Computed values

Calculations on Sn3Si2GeN8 in Cm, monoclinic (at 10 gigapascals) with r2SCAN yield a hole conductivity effective mass (directional harmonic mean) of 0.709 m_0. With PBEsol+D3(BJ), we obtain for C12H6S6 in C2/c, monoclinic (lattice parameters set to C12H6Se6 values) (remark: doubtful) a hole conductivity effective mass (directional harmonic mean) of 4.211 m_0. With r2SCAN+D3(BJ)-ATM, we obtain for C5H5ClIP in P21/m (remark: doubtful) a hole conductivity effective mass (directional harmonic mean) of 2.314 m_0. With PBEsol, we obtain for ScGa2AlN4 in Pm, monoclinic (remark: doubtful) a hole conductivity effective mass (directional harmonic mean) of 0.631 m_0. With LDA, we obtain for ScHfNO2 in I212121 a hole conductivity effective mass (directional harmonic mean) of 0.931 m_0. With r2SCAN, we obtain for Al7P2As3Sb2 in R3m, rhombohedral a hole conductivity effective mass (directional harmonic mean) of 0.312 m_0. With PBEsol, we obtain for Pb3Zn3Se5Te in P3m1, trigonal a hole conductivity effective mass (directional harmonic mean) of 0.636 m_0. Calculations on ilmenite-type ZnSnO3 in R-3 (-2% uniaxial strain along [0001]) with mBJ (remark: doubtful) yield a hole conductivity effective mass (directional harmonic mean) of 2.931 m_0. Calculations on C8H6O4S2W in P-1, triclinic with rVV10 yield a hole conductivity effective mass (directional harmonic mean) of 3.577 m_0. Calculations on Ti3Ni3Ge2Si in Imm2, orthorhombic (lattice parameters set to Ti3Pt3Ge2Si values) with PBEsol yield a hole conductivity effective mass (directional harmonic mean) of 0.900 m_0. Calculations on SnGeO4 in Cmmm (-1.2% biaxial strain in the (100) plane) with TPSS yield a hole conductivity effective mass (directional harmonic mean) of 1.338 m_0, a strain-induced change in total energy of 7.226 meV atom⁻¹ and a mean in-plane stress σ∥ (positive = tensile) of -6.336 GPa. With LDA, we obtain for Ca5Se4Te in I4/m, tetragonal a hole conductivity effective mass (directional harmonic mean) of 0.347 m_0. With TM, we obtain for Au2Se in Pn-3m, cubic a hole conductivity effective mass (directional harmonic mean) of 0.613 m_0. Calculations on MgCd2Hg2Te5 in Imm2, orthorhombic with AK13 yield a hole conductivity effective mass (directional harmonic mean) of 0.309 m_0. Calculations on C6H8N10O10 in P-1, triclinic ((001) biaxial strain, ε = +1%) with rVV10 (remark: doubtful) yield a hole conductivity effective mass (directional harmonic mean) of 2.819 m_0. With v2-sregTM, we obtain for Zn2AlPN4 in I-4, tetragonal a hole conductivity effective mass (directional harmonic mean) of 1.176 m_0.